{"formula": "Hf5NbC6", "sg": "C2/m", "case": "(131) surface, slab: large", "xc": "DFT (r2SCAN)", "adsorption energy of OH by r2SCAN [eV]": -0.49}
{"formula": "ordered Hf0.875Zr0.125O2", "sg": "I-4m2", "xc": "hybrid DFT (HSE06)", "calculated band gap [eV]": 6.2}
{"formula": "Li2GeOSe2", "sg": "Cmc2_1", "xc": "DFT (r2SCAN)", "bulk modulus [GPa]": 27}
{"formula": "(111) Mn7Fe5Ge6 surface", "sg": "Amm2", "xc": "DFT (r2SCAN)", "surface energy [J/m2]": 1.4}
{"formula": "Ba24Sb7(BO3)8Cl", "sg": "Cm", "xc": "HSEsol", "magnetic moment [μB/atom]": 0.0}
{"formula": "Ni2ZrSb", "sg": "P63/mmc", "xc": "r²SCAN, quasi-harmonic to first order", "mean linear thermal expansion at 300 K by r2SCAN [10⁻⁶/K]": 11.7, "mean linear thermal expansion from 300 to 1000 K by r2SCAN [10⁻⁶/K]": 12.2, "mean Grüneisen parameter at 300 K by r2SCAN": 2.12, "thermal pressure coefficient at 300 K by r2SCAN [MPa/K]": 5.37, "thermal expansion along a at 300 K by r2SCAN [10⁻⁶/K]": 9.0, "thermal expansion along b at 300 K by r2SCAN [10⁻⁶/K]": 9.0}
{"formula": "Ta8Nb8PbSe7", "sg": "P4mm", "xc": "r²SCAN+rVV10", "shear modulus [GPa]": 54, "Young's modulus [GPa]": 134}
{"formula": "(112) ZrWSi surface", "sg": "Pnma", "xc": "DFT (r2SCAN)", "work function [eV]": 4.2}
{"formula": "L10 PdAg", "xc": "DFT (r2SCAN)", "magnetic moment [μB/atom]": 0.0}
{"formula": "Ag15InAl16Se24S8", "sg": "P1", "xc": "r²SCANh", "calculated band gap [eV]": 1.4}
{"formula": "BiCu15MgZn8Ge7S32", "sg": "P1", "case": "no spin", "xc": "r²SCANh", "formation energy [eV/atom]": -0.6}
{"formula": "(0001) Pt2Ti4N3 surface", "sg": "P-3m1", "case": "slab: large", "xc": "DFT (r2SCAN)", "adsorption energy of H by r2SCAN [eV]": -0.09, "adsorption energy of OH by r2SCAN [eV]": 0.63, "adsorption energy of H less that of OH by r2SCAN [eV]": -0.72}
{"formula": "CsIr3O6", "sg": "P-31m", "xc": "DFT (r2SCAN)", "remark": "the magnetic order is undecided", "magnetic moment [μB/atom]": 0.1}
{"formula": "Li4SiO4", "sg": "Cmcm", "xc": "DFT (r2SCAN)", "formation energy [eV/atom]": -2.5, "experiment": "Li4SiO4 (P21/m): formation enthalpy = -2.683 eV/atom (298 K)"}
{"formula": "CuAg5", "sg": "P4/nmm", "xc": "DFT (r2SCAN)", "volume [Å³/atom]": 16}
{"formula": "CaLa5Si12ON21", "sg": "P1", "xc": "hybrid DFT (HSE06)", "calculated least direct gap [eV]": 4.47, "energy above competing phases [meV/atom]": 17}